Calculated properties

r2SCAN+rVV10 gives orthorhombic BiMgO(BO₃) (space group No. 62) a pressure coefficient of the mean refractive index of 1.82 10⁻³ per GPa, a largest stress-optical coefficient of 5.5 per TPa, a highest AO figure of merit for longitudinal acoustic waves of 2.00 10⁻¹⁵ s³/kg and a maximum Brillouin figure of merit n⁷p²/(ρv) of 68.8 10⁻⁹ m² s/kg. HSE06+D3 gives LiBaBi (space group Pnma) a calculated minimum direct band gap of 0.84 eV and a ρ_calc of 6.58 g/cm³. r2SCAN gives trigonal lead chloride (PbCl₂) (space group No. 164) an ε_inf of 3.86. Measurements on PbCl2 (Pnma) find an electronic permittivity of 4.5 (square of refractive index). r2SCAN gives rhombohedral K₂Na₃LiSb₂ (space group No. 160) a ρ_calc of 3.01 g/cm³, an energy relative to competing phases of 28 meV atom⁻¹ and an atomization energy per atom of 2.04 eV per atom. PBEsol predicts that cubic Sc₄Zr₄Pt₇Cu (space group No. 215) has a volume of 17.7 Å3/atom. r2SCAN gives monoclinic RbAcSn₂O₆ (space group No. 8) a magnetic moment of 0.00 μ_B/atom. r2SCAN+rVV10 predicts that K2SnH6 (space group Fm-3m) has a calculated band gap of 1.60 eV. r2SCAN gives tetragonal MgCu₃Al₄Sn (space group No. 119) a magnetic moment of 0.00 μ_B/atom. isotropic Eliashberg theory in PBEsol predicts that cubic LiIrBe₂ (space group No. 225) has a superconducting T_c within the isotropic approximation to Eliashberg theory of 0.9 K. r2SCAN gives KLi2SbS4 (space group I-42m) a highest hole effective mass in any crystal direction of 2.78 mₑ, an energy separation between the highest and second-highest valence bands at the VBM k-point of 0.05 eV, a smallest direct gap between the first and second conduction bands near the band edge of 1.66 eV, a minimum VB1–VB2 splitting over states near the VBM of 0.03 eV, a magnitude of the exchange splitting of the conduction band edge of 0.00 eV and an absolute VBM offset between spin channels of 0.00 eV. r2SCAN+rVV10, from the optical spectrum predicts that tetragonal RaCdBiP (space group No. 129) has an intraband plasma frequency of 4.72 eV. r2SCAN, for one domain at 0 K predicts that NaAlO2 (space group I-42d) has an absolute c-axis piezoelectric strain coefficient d_33 of 0.0 pC/N. r2SCAN predicts that Li3AuN4 (space group R-3m) has an E_f of -0.32 eV per atom. r2SCAN+rVV10 gives rhombohedral chromium(III) fluoride (CrF₃) (space group No. 167) an E_f of -3.13 eV per atom. Experimentally, CrF3 (R-3c) has a formation enthalpy of -1159 kJ/mol (hexagonal, 298 K). r2SCAN gives tetragonal Cs₂K₈U₅O₂₀ (space group No. 139) an ε_inf of 3.63. HSE06 gives tetragonal Cs₂SBr₄ (space group No. 123) a calculated band gap of 2.81 eV.